At the HSE level, MgCu2 Laves phase (relaxed using the r2SCAN functional) shows a ρ₀λ product (constant mean free path approximation) of 7.73 ×10⁻¹⁶ Ω m². At the LAK level, cubic Cu3AsS4 [P-43m, cubic] (relaxed using the r2SCAN functional) shows a ρ₀λ product (constant mean free path approximation) of 48.4 ×10⁻¹⁶ Ω m².